At the spin-polarised G0W0 from HSE06 (with PBEsol+U's spin-orbit coupling added) level, MgMn2SnO6 (space group R3) (start: HSE06) shows a band gap by G0W0 from HSE06 with spin-orbit coupling of 1.52 eV, a splitting of the conduction edge between the spins by G0W0 from HSE06 with spin-orbit coupling of 1.08 eV and a margin from the conduction edge up to the lowest empty d level by G0W0 from HSE06 with spin-orbit coupling of 0.00 eV.

At the spin-polarised G0W0 from HSE06 (with PBEsol+U's spin-orbit coupling added) level, Cu3MgFe2O8 (space group C2/m, no. 12) (start: HSE06) shows a band gap by G0W0 from HSE06 with spin-orbit coupling of 1.24 eV, a splitting of the conduction edge between the spins by G0W0 from HSE06 with spin-orbit coupling of 2.22 eV and a margin from the conduction edge up to the lowest empty d level by G0W0 from HSE06 with spin-orbit coupling of 0.00 eV.

At the spin-polarised G0W0 from HSE06 (with PBEsol+U's spin-orbit coupling added) level, LiNi3O4 (space group C2/m, no. 12) (start: HSE06) shows a band gap by G0W0 from HSE06 with spin-orbit coupling of 1.97 eV, a splitting of the conduction edge between the spins by G0W0 from HSE06 with spin-orbit coupling of 0.66 eV and a margin from the conduction edge up to the lowest empty d level by G0W0 from HSE06 with spin-orbit coupling of 0.00 eV.